First-principles data

We ran GGA-PBE on Ta2SiN (P4/mmm, tetragonal) and found that its formation energy from the elements is 0.0 eV/atom. We ran GGA-PBEsol on Au3In (P-6m2, hexagonal) (remark: doubtful) and found that its ⟨v_F⟩ is 10.23 10⁵ m/s. We ran SevenNet-l3i5 (machine-learned potential) on Zr6CB5 (C2/m, monoclinic) and found that its Voigt–Reuss–Hill shear modulus is 99.95 GPa and its Hill-averaged Young's modulus is 253.8 GPa. We ran GGA-PBE on Zr3TiS8 (Amm2) and found that its volume per atom is 20 A^3/atom. We ran DFT-LDA on CsNaF2 (P4/mmm, tetragonal) and found that its calculated E_g^dir is 3.872 eV. We ran PET-MAD-S 1.6 (machine-learned potential) on PbMg4S5 (I4/mmm, tetragonal) and found that its volume per atom is 20 A^3/atom. We ran PET-MAD-S 1.6 (machine-learned potential) on Si2C3 (R3m, rhombohedral) (at p = 9 GPa) and found that its volume per atom is 9 A^3/atom. When α-Ti (P6_3/mmc, hexagonal) (under biaxial strain of -1% in the (0001) plane) is calculated with GGA-PBE, the lowest zone-center optical phonon frequency (negative if imaginary) is 128.5 1/cm. We ran DFT-LDA on SnSiGeO6 (P2, monoclinic) and found that its minimum distance from O to its nearest neighbors is 1.608 Å and its distance from oxygen to the furthest atom in its first coordination sphere is 1.923 Å. When Sc2AlP3 (P-6m2, hexagonal) (at p = 2.5 GPa) is calculated with GGA-PBEsol, the average DOS within approximately ±0.2 eV of the Fermi level is 0.191 states/eV per atom. When TaNbN2 (P-6m2, hexagonal) is calculated with vdW-DF2 (remark: doubtful), the average DOS within approximately ±0.2 eV of the Fermi level is 0.072 states/eV per atom. We ran GFN1-xTB (tight binding) on Ga2PAs (P3m1) (on the lattice of In2PAs) and found that its elastic constant C44 is 23.50 GPa, its polycrystalline Poisson's ratio ν (Hill average) is 0.142, its longitudinal sound velocity v_l (polycrystalline) is 4.093 km s⁻¹, its polycrystalline transverse sound velocity is 2.644 km s⁻¹ and its Θ_D (elastic) is 287.1 K.